DFT results

crystal, space group, system, method, remark, result
interphase boundary between the (110) faces of bcc molybdenum and CsCl-structure NiAl, -, "bottom-up sequence, lattice matching 15:9 (surface cells), largest strain 1.3%, in-plane rotation of close-packed rows 23° per successive crystal", r2SCAN, this method missed its lab check; an idealized interface, work of adhesion between lower Mo and upper NiAl 3.56 J m-2
reaction RuF* + H* → Ru* + HF* on Ru/Si-terminated CsCl-type RuSi(110), -, -, harmonic transition-state theory on optB88-vdW//rev-vdW-DF2, "the same calculation in rev-vdW-DF2 missed its lab check on barriers; the saddle is only one stage's, and another may be higher; DFT didn't follow the whole path", "log10 k_fwd (s⁻¹ per site, unit coverages) at 200 °C 2.5; log10 k_fwd (s⁻¹ per site, unit coverages) at 300 °C 4.6; log10 k_fwd (s⁻¹ per site, unit coverages) at 400 °C 6.1; log10(k_rev/s⁻¹) at 300 °C, per site at unit coverages 12.4"
bare RuAl(110), -, "C atom (bonded to 3 H and N, and to Ru of the surface; one of 2 alike) of intact adsorbed Sn(NMe2)4, coverage 1.00 per nm²", PBEsol ΔSCF on r²SCAN+rVV10 geometries, "not checked against measurements; partly dissociated, with a bond stretched by over 18%; at best metastable, as a reacted form is lower", "C 1s core-level shift (CLS) from C bonded to 3 H and one N in the isolated Sn(NMe2)4 molecule, aligned to the vacuum level by adding the adsorbate-free slab's work function -0.91 eV"
Pca2_1 HfO2 (111) slab in vacuum (5 cation layers), -, "biaxially strained by -1.5%, bare surfaces, polar axis [001]", r²SCAN+rVV10, not checked against measurements, energy of the equally strained parent crystal relative to the unstrained bulk monoclinic (P21/c) phase 65.5 meV per cation; E_vac(P+ face) − E_vac(P− face) -2.45 eV
"Si0.5Ge0.5(100)-(2×1), one H per dimer atom, with 6.5 H per nm² then replaced by I", -, 1.23 nm² surface cell, r²SCAN+rVV10, from a provisional projection; one random arrangement of the alloy, arithmetic mean of the I-Ge ICOHP over added I atoms bonded to 1 Ge -5.05 eV; average I–Ge ICOBI of added I atoms coordinated to 1 Ge 0.95
hydroxylated monoclinic ZrO2(-111) facet bearing 4.5 bridging OH groups per square nanometer, -, "reaction O-H* + Mo(MeCp)(CO)2(NO) → O-Mo(CO)2(NO)* + MeCpH (Mo(MeCp)(CO)2(NO) = dicarbonyl(methylcyclopentadienyl)(nitrosyl)molybdenum), surface cell area 1.33 nm², p = 10 Pa", transition-state theory on r²SCAN+rVV10, this method missed its lab check on sticking probabilities; with estimated vibrations, Arrhenius activation energy of the reaction from the adsorbed state at 250 °C 0.93 eV; log10 of the pre-exponential factor for the reaction from the adsorbed state in s⁻¹ at 250 °C 13.1; log10 of the forward rate constant from the adsorbed state (s⁻¹) at 250 °C 4.2; common logarithm of the rate coefficient for the reverse process (per second) at 250 °C 11.4; log10 of the probability of reaction per gas-surface collision at 250 °C -5.4
H-passivated Si(100)-2×1 surface made up of H–Si–Si–H dimers, -, "band of the antisymmetric C-H stretch of CH3 bonded to Al (4 modes per cell) at the reacting site after the step Si-H* + AlMe3 → Si-AlMe2* + CH4, cell area 1.2 nm²", PBEsol, the product may have lower forms, harmonic freq. (intensity-weighted avg.) 3025 cm^-1
GaN, F-43m, "slip by 1/2[110] on (001), between atomic planes 1.12 Å apart", r2SCAN, not checked against measurements, "unstable stacking fault energy γ_usf with relaxation only normal to the slip plane 5055 mJ/m²; fractional slip displacement at the energy maximum, relaxed only along the plane normal 0.5; theoretical shear strength from the maximum slope of the γ-surface slip path, with relaxation only perpendicular to the slip plane 51.62 GPa"
antiperovskite Ca3AuN, -, r2SCAN lattice parameters and atomic positions, PBEsol, -, "product of bulk resistivity and electron mean free path, ρ₀λ, for constant mean free path 21.6 ×10⁻¹⁶ Ω m²"
the reaction SiFI* → SiI* + F* on Si-terminated NiSi2(111), -, -, harmonic transition-state theory on rev-vdW-DF2, "this method missed its lab check on barriers; only an estimate, as no saddle converged", "200 °C forward rate constant, log10(k/s⁻¹) 5.9; 300 °C forward rate constant, log10(k/s⁻¹) 7.1; 400 °C forward rate constant, log10(k/s⁻¹) 7.9; log10(k_rev/s⁻¹) at 300 °C, per site at unit coverages 3.8"
titanium disilicide (TiSi2), Fddd, "phosphorus diffusing interstitially, at rest P takes a site of Si and pushes that atom out, with a the shortest axis and c the longest", r2SCAN, "not checked against measurements; a lower, broken-up form of the interstitial isn't counted; an unconverged hop may be higher; the path seems to pass a lower site, so the real barrier is higher", activation energy for migration along [100] neglecting zero-point energy 0.24 eV; [100] migration barrier ΔE_mig including zero-point vibrational energy (ZPVE) 0.22 eV
fluorine-on-oxygen substitutional defect in amorphous indium-gallium-zinc oxide (In:Ga:Zn molar ratio of 1:4:1), -, "O site originally coordinated by Ga (1.82 Å), Zn (1.96 Å) and In (2.08 Å)", HSE06, a learned potential made the glass; not checked against measurements; one site in one model, transition level ε(1+/1−) measured down from the CBM -0.34 eV
the reaction BH2Cl* → BHCl* + H* on Rh(211), -, -, harmonic transition-state theory on rev-vdW-DF2, this method missed its lab check on barriers, "log10(k_rev/s⁻¹) at 300 °C, per site at unit coverages 9.3; log10 γ at 300 °C, γ = reaction probability per gas-surface collision 0.0"
one Ti atom on suspended single-layer 1H-MoTe2 with one O substituting for Te on the upper side, -, at its adsorption site for approach from above, r²SCAN+rVV10, this method missed its lab check, z coordinate relative to the sheet's mid-plane 1.15 Å
oxygen interstitial in a-In2O3, -, "charge 0, as a peroxide ion, with O bonded to In at 2.24 Å, In at 2.37 Å, In at 2.47 Å, and O bonded to In at 2.28 Å, In at 2.29 Å, In at 2.31 Å", r2SCAN, a learned potential made the glass, bond length d(O-O) 1.516 Å; harmonic frequency of the defect's highest localized mode with the host clamped 848 cm^-1; average Bader effective charge of the O in question -0.73 e
bare Mo(110), -, "MoO2Cl2 adsorbed on a full inhibitor layer of CF3COOH (bound by CF3COOH → C2OF3* + O* + ½ H2; 3.9 per nm²), less one molecule per cell,, 1.54 nm² cell", r²SCAN+rVV10, not checked against measurements, ΔE_ads for the molecularly adsorbed state (negative = stable) -2.31 eV
"Pca2₁ Hf0.5Zr0.5O2 with 3.12% Mg on cation sites, compensated by vacancies on 1.56% of O sites", -, "Zr16Hf15MgO63 SQS (one configuration), (001) film strained biaxially by -3%, collective polarization reversal, o-t-o path", HSE06 on r²SCAN+rVV10 geometries, -, computed VBM–CBM gap (at the transition state) 5.6 eV
gaseous IrHCl2, -, name: dichlorohydridoiridium, ωB97M-V//ωB97X-D3(BJ), not checked against measurements, VIE 9.80 eV; adiabatic IE 9.76 eV; electron affinity (vertical) 2.81 eV; AEA 3.00 eV; first VDE of the corresponding monoanion 3.12 eV
"aqueous H2O2 oxidation, with NH3 participating, of the Si–Ge bond in a cluster mimicking SiGe (Si(GeH3)(OH)2-GeH3)", -, "3 extra waters included explicitly, relative to the preassociated etchant at 1 M, multistep oxidation path", r²SCAN-D4/SMD//B3LYP-D4, this method missed its lab check; ωB97M-V's barriers for Ge and SiGe are far above those from measured etch rates, largest free energy barrier at 25 °C measured from the reactants or any preceding minimum 32.9 kJ mol⁻¹; common logarithm of the transition-state theory (TST) rate per bond per second with 1 molar pre-associated etchant at 25 °C 7.0
elementary step cyclo[CH(SiCl)CHCHCHCH]* → cyclo[CH(Si)CHCHCHCH]* + Cl* on the Ni/Si-terminated NiSi(111) surface, -, -, rev-vdW-DF2, -, transition-state Cl–Si bond length for the bond being broken 2.32 Å; TS imaginary mode frequency with a frozen slab (absolute value) 26 cm^-1; net Bader charge on the adsorbate in the activated complex -1.04 e; change in forward activation energy on including zero-point energy 0.01 eV
Cu(111) with a terrace H coverage of 1.1 nm⁻², -, "etch step *Cu + *H → CuH(g) (the Cu is an adatom, and takes H from the terrace), 0.88 nm² surface cell", rev-vdW-DF2//r²SCAN+rVV10, not checked against measurements; a higher saddle may lie on the way; the product is barely a minimum, reverse barrier height referenced to the adsorbed products 0.01 eV
non-crystalline GeS2, -, "reaction S-S + HF → S-F + H-S of one molecule with one S-S bond, at one 2.05 Å bond picked for a low transition state and as typical, with the attacked S bonded to 1 S and 1 Ge, and the leaving S to 1 S and 1 Ge at an angle of 100° to the bond", r²SCAN+rVV10, not checked against measurements; a learned potential made the glass, insertion energy of the intact molecule from the gas phase to a site beside the bond in the empty glass -0.39 eV
Si–N bond cleavage by aqueous HF2⁻ in the silicon nitride cluster model Si(NHSiH3)(NH2)2-NH2, -, "plus 3 explicit H2O, etchant conc. 1 M, proceeding associatively", LC-ωPBE-D3(BJ)/SMD//B3LYP-D4, this method missed its lab check; ωB97M-V's Si-N barriers are far below those from measured etch rates, largest free energy barrier at 25 °C measured from the reactants or any preceding minimum 30.3 kJ mol⁻¹; decadic logarithm of the Eyring–Polanyi rate per bond in s⁻¹ at 25 °C with etchant at 1 mol dm⁻³ 7.5
"CH3OH* -> CH3O* + H* on δ-Ni2Si(100) with Ni termination, in the b < a < c setting", -, -, r²SCAN+rVV10//rev-vdW-DF2, the same calculation in rev-vdW-DF2 missed its lab check, "energy barrier for the surface reaction from the adsorbed initial state 1.05 eV; apparent activation barrier, referenced to the gas-phase reactant 0.06 eV"
H-elimination step cyclo[CH2CH2CH2CH2CH2CH2CH2CH]* → cyclo[CH2CH2CH2CH2CH2CH2CHCH]* + H* on an Ir(211) slab, -, -, r²SCAN+rVV10//rev-vdW-DF2, not checked against measurements, "energy change of the surface reaction, each species adsorbed on its own -0.97 eV"
one Br atom filling a single Si vacancy in the top atomic layer of the Si-terminated (10-12) facet of TaSi2, -, relaxed Br position: off-site, r²SCAN+rVV10 on rescaled rev-vdW-DF2 geometries, the same calculation in rev-vdW-DF2 missed its lab check on pure metals, "reaction energy for substituting Br for Si, consuming HBr(g) and yielding ½ H2(g) and Si(s) -1.00 eV; solute segregation energy (zero at the corresponding site 4.2 Å deep, negative where this site is more stable) -4.65 eV"
N on O's site in amorphous In-Ga-Zn oxide (In:Ga:Zn = 1:3:2), -, "at an O site originally bonded to Ga at 1.85 Å, In at 2.09 Å, In at 2.09 Å", r2SCAN, "a learned potential made the glass; not checked against measurements, and a related check on crystals missed; the RPA puts such levels lower in energy; one site in one model", transition level ε(1+/1−) measured down from the CBM 0.49 eV
transition state in the aqueous cleavage of the Si-Cl bond of Si(OSiH3)3-Cl (a cluster model of SiO2 with leftover Cl) by HF, -, "3 further explicit waters, etchant at 1 mol/L, direct path with no adduct; at this point: Si-F forms, Si-Cl breaks and H transfer", B3LYP-D4/C-PCM, -, "Si(central)–Cl(leaving) bond length 2.151 Å; magnitude of the imaginary vibrational frequency 189 cm^-1; r(Si–F, forming) 2.259 Å; entering group–reaction centre–leaving group angle 179 degrees"
reaction Ru(Me-amd)2(CO)2* → Ru(CH3NC(CH3)NCH2)(Me-amd)(CO)2* + H* on Ru(10-15), -, "Me-amd: N,N'-dimethylacetamidinate", r²SCAN+rVV10//rev-vdW-DF2, the same calculation in rev-vdW-DF2 missed its lab check; DFT didn't follow the whole path, "energy barrier for the surface reaction from the adsorbed initial state 0.82 eV; apparent activation barrier, referenced to the gas-phase reactant -5.62 eV"
wurtzite Al0.67Sc0.33N with Gd on 8.33% of the cation sites, -, "stress-free, one quasi-random Al28Sc16Gd4N48 cell", PBEsol, the same calculation in r2SCAN+rVV10 missed its lab check, kt2 (electromechanical coupling) 23.1 %
antipolar orthorhombic (Pbca) ZrO2 with Ca on 3.12% of the cation sites and compensating vacancies on 1.56% of the O sites, -, "clamped to the polar phase's (111) plane at -1% biaxial strain, in its own lowest orientation, one quasi-random Zr31CaO63 cell", r2SCAN, not checked against measurements, computed VBM–CBM gap (counting any defect levels) 4.2 eV
"hydroxylated (101) surface of α-cristobalite SiO2, 4.9 OH nm⁻², all single silanols", -, "reaction O-SiMe3* + H2O2 → O-SiMe2(OMe)* + H2O (oxidant's insertion; following O-H* + SiMe3(NMe2) → O-SiMe3* + HNMe2; the grafted Si is bonded to one O of the surface), 1.63 nm² surface cell", transition-state theory on r²SCAN+rVV10, not checked against measurements, "log10 of the surface reaction rate constant in s⁻¹, starting from the adsorbed state, at 300 °C 0.6; log10 of the surface reaction rate constant in s⁻¹, starting from the adsorbed state, at 400 °C 2.2"